Simulation summary

formula & symmetry & system & theory & total magnetic moment per atom [Bohr magnetons per atom] \\
\hline
Mg2Sc2Co & I4/mmm & at 8 GPa & LDA & 0.05 \\